{"compound": "CoMn", "space_group": "No. 123", "system": "on the lattice of IrMn", "method": "DFT (r2SCAN)", "density of states N(E) averaged over approximately EF ± 0.4 eV [states/eV per atom]": 0.759, "spin polarisation near the Fermi level [%]": -28.73, "largest single-site spin moment (m_max) [μB]": 4.039}
{"compound": "Mo2Ru7Co3", "space_group": "Pm", "method": "DFT-PBEsol", "bulk modulus K [GPa]": 313}
{"compound": "ZnGa2GeO6", "space_group": "No. 123", "method": "WC", "remark": "doubtful: it includes the strain energy of another functional's geometry", "formation energy [eV/atom]": -0.74}
{"compound": "YNiLi", "space_group": "No. 51", "system": "on the lattice of YNiCu", "method": "DFT-PBEsol", "density of states N(E) averaged over approximately EF ± 0.2 eV [states/eV per atom]": 0.697}
{"compound": "TaIr2", "space_group": "No. 63", "method": "PET-OMat-S (machine-learned potential)", "frequency of the lowest Γ-point optical mode (negative values denote imaginary frequencies) [1/cm]": 64.85}
{"compound": "Hg5Al2", "space_group": "No. 15", "method": "DFT (r2SCAN)", "formation energy [eV/atom]": 0.10}
{"compound": "Pt3Ni5", "space_group": "R3m", "system": "spins ferromagnetic", "method": "rMS-RPBEl", "net spin moment [μ_B/atom]": 0.60}
{"compound": "TaNO2F6", "space_group": "No. 12", "method": "HSE06+D3(BJ)", "calculated min. direct gap [eV]": 6.005}